V6PtAu (Pm-3) (no spin) was studied in r²SCAN, where its formation energy from the elements equals -0.28 eV/atom.